Compound & Space group & Functional & Remark & Formation energy [eV/atom] \\
\hline
CoPt3Mn4 & C2/m & r2SCAN & not the ground state & -0.31 \\
In5GaP3Sb3 & P3m1 & r2SCAN & - & -0.22 \\